Computed values

compound & symmetry & system & theory & remark & result \\
\hline
tetragonal W$_2$N & I4$_1$/amd & self-supporting film (orientation (100), thickness 0.64 nm), at 300 K, for charge transport in the [001] direction in a slab of 3 atomic planes & RPBE on rescaled r2SCAN geometries & not checked against measurements & ballistic conductance normalised to width 4.32 G₀/nm; area-specific ballistic conductance G$_{bal}$/A 0.515 ×10¹⁵ S/m²; ballistic conductance per unit area normalised by its bulk value 0.714; conductivity normalised by its bulk value at the same constant τ 0.475 \\
Si–O bond-breaking reaction of the SiO$_2$ model cluster Si(OH)F$_2$-OSi(OH)$_3$ with HF and HCl in water & - & associative reaction path, 1 M etchant as a preformed complex, 3 added explicit waters & PBE0-D3(BJ)/SMD//B3LYP-D4 & this method missed its lab check & complexation free energy at 25 °C (reactant complex minus separated reactants) 11.8 kJ mol⁻¹; first transition-state free energy referenced to the reactants at infinite separation (silicon–fluorine bond formation, 25 °C) 36.8 kJ mol⁻¹; Gibbs energy change from the separated reactants to the first intermediate (adduct) at 25 °C 15.9 kJ mol⁻¹; ΔG of TS2 vs. separated reactants (H transfer, 25 °C) 26.1 kJ mol⁻¹; Gibbs free energy change from the separated reactants to the second intermediate, an adduct, at 25 °C 26.9 kJ mol⁻¹; TS3 free energy vs. free reactants (Si-O bond rupture, 25 °C) 34.0 kJ mol⁻¹ \\
homogeneous gas-phase protolytic reaction between Al(CH$_3$)$_2$F and HF producing Al(CH$_3$)F$_2$ and CH$_4$ & - & - & transition-state theory with Eckart tunneling on PW6B95-D3(BJ)//ωB97X-D3(BJ) & the same calculation in ωB97M-V missed its lab check on rates; overstated, as the saddle lies below the reactants & log10 of the high-pressure-limit rate constant (cm³ molecule⁻¹ s⁻¹) at 100 °C -10.6; log10 of the high-pressure-limit rate constant (cm³ molecule⁻¹ s⁻¹) at 200 °C -11.1; log10 of the high-pressure-limit rate constant (cm³ molecule⁻¹ s⁻¹) at 300 °C -11.4; log10 of the high-pressure-limit rate constant (cm³ molecule⁻¹ s⁻¹) at 400 °C -11.6 \\
cubic TaC & Fm-3m & self-supporting film (orientation (111), thickness 0.39 nm), 3 atomic layers, symmetric Ta termination & RPBE on rescaled r2SCAN geometries & - & DOS at E$_F$ 0.917 states/(eV atom) \\
chlorinated monoclinic HfO$_2$(-111) surface at a Cl coverage of 9.2 nm⁻² & - & ligand transfer Cl* + SiI(CH3)3 → I* + SiCl(CH3)3, which hands I to a top Hf atom (originally bonded to 4 O and 3 Cl), periodic surface cell, 1.31 nm² in area & RPBE//r2SCAN+rVV10 & not checked against measurements; a far lower form of the product probably exists; includes a rearrangement after desorption; includes the strain of a crowded layer & reaction energy of the product desorption step -2.69 eV \\
a-In-Ga-O (cation ratio In:Ga = 2:1) & - & Ga atom (bonded to 5 O; 3.49 Å from the defect) at an O vacancy holding one H (charge +1; as H on metal; the missing O was bonded to 2 In and 1 Ga; nearest metals Ga at 1.9 Å, In at 2.3 Å, In at 2.6 Å, In at 3.2 Å and In at 3.4 Å) & HSE06 on r2SCAN geometries & such values missed their lab check; a learned potential made the glass & gallium-71 quadrupolar coupling C_Q -10.1 MHz \\
amorphous In-Ga-Zn oxide (In:Ga:Zn = 1:2:1) & - & Zn atom (neighbours O at 1.88, 1.90, 1.94 and 2.20 Å; nearest metal Ga at 2.83 Å; 3.06 Å from the defect) at interstitial H (charge +1; as a hydroxyl; nearest metals Ga at 2.4 Å, Ga at 2.8 Å, Ga at 2.8 Å, Zn at 2.8 Å and Ga at 2.9 Å) & LAK on r2SCAN geometries & such values missed their lab check; a learned potential made the glass; includes a lasting rearrangement of the glass & ⁶⁷Zn quadrupole coupling constant (C_Q) 37.8 MHz; η$_Q$ 0.61 \\
interstitial Na near the interface of amorphous Al2O3 on amorphous InGaZnO4 & - & 1.6 Å into the amorphous InGaZnO4 from interface 1, bonded to 4 O at charge +1, Fermi level at the VBM of amorphous InGaZnO4, against bcc Na & HSE & one site in one model; a hybrid's energy for a metal is a doubtful reference; not checked against measurements & formation energy of the defect with charge q = +1 -4.05 eV \\
AlN & - & B replacing Al adjacent to B replacing Al (B$_{\mathrm{Al}}$–B$_{\mathrm{Al}}$), q = -1, S = 1/2, approximately C1 symmetry & HSE & this charge is never the stable one & summed spin population Σρ(Al) 0.28 electrons; summed spin population Σρ(B) 0.47 electrons; summed spin population Σρ(N) 0.25 electrons \\
Hf–N bond scission in Hf(OH)$_3$-NH$_2$ (oxidized Hf nitride surface cluster) by aqueous HF in the presence of H$_3$O⁺ & - & pathway with the new ligand coordinating to the metal first, 3 additional explicit waters, preformed etchant complex at 1 mol/L & ωB97M-V/SMD//B3LYP-D4 & this method missed its lab check; the metal has fewer neighbors than in many solids, so may react far more easily than its film; the metal may hold too few waters; ωB97M-V's barriers on metals are below measured ones & electronic part (gas phase) of the Gibbs activation barrier at 25 °C 117.1 kJ mol⁻¹; contribution of implicit solvation to the free energy of activation at 25 °C -78.2 kJ mol⁻¹; ZPE part of the Gibbs barrier (25 °C) -1.0 kJ mol⁻¹; thermal enthalpy correction to ΔG‡ (excluding ZPE) at 25 °C -1.4 kJ mol⁻¹; entropic contribution (−TΔS‡) to the Gibbs free energy of activation at 25 °C 3.7 kJ mol⁻¹ \\
[Co(NO$_3$)$_3$(H$_2$O)$_3$]⁻ anion in water & - & octahedral, quartet, ligand bound by 3 O; ligand, in any protonation state: nitrate & B3LYP-D4/C-PCM with 12 explicit outer waters & - & average distance between Co and the ligand's coordinating O 2.166 Å; mean Co–O(water) bond distance 2.085 Å; number of solute–H···OH₂ hydrogen bonds to the outer waters 3; total number of HBs accepted from the outer solvating waters 9 \\
short-circuited TiN(111)/Al$_{0.67}$Sc$_{0.33}$N(0001)/TiN(111) capacitor with a wurtzite film and Ti-terminated electrodes & - & 8 cation planes thick, ordered alloy with zigzag chains of the rarer cation, rock-salt TiN strained to fit the film, abrupt single-domain model, with Al in place of all the outermost cations at its top interface, polarized toward the top interface, planes counted from the interface that the polarization points away from & r2SCAN+rVV10 & not checked against measurements; the electrode is strained by up to 5.6% & local density of states at the Fermi energy in cation plane 1 0.056 per eV per cation; local density of states at the Fermi energy in cation plane 2 0.0068 per eV per cation; local density of states at the Fermi energy in cation plane 3 0.00073 per eV per cation; local density of states at the Fermi energy in cation plane 4 9.7e-05 per eV per cation; local density of states at the Fermi energy in cation plane 5 0.00028 per eV per cation; local density of states at the Fermi energy in cation plane 6 0.00075 per eV per cation \\